Calculated properties

rock-salt SrTe in Fm-3m, +1% uniaxial strain along [111] by GGA-PBE -> volume per atom 38.1 Å³ per atom
MgZn2O3 (magnesium zinc oxide) in Cmc2_1, +2% biaxial strain in the (010) plane by GGA-PBE -> energy difference ΔE with respect to the unstrained lattice 5.354 meV/atom, ⟨σ_∥⟩ (tension positive) 3.578 GPa